Simulation summary

(001)-(2×1) surface of Si, clean away from the reaction site, reaction AsH* → As* + H* (decomposition of an adsorbed fragment; the group's H moves to a surface Si atom that is two bonds from its site) bridging the two atoms of one dimer (Si and Si), periodic surface cell, 2.36 nm² / r2SCAN+rVV10 (remark: its electronic state is in doubt; the path was followed in a higher electronic state) / length of the new H-Si bond in the product 1.49 Å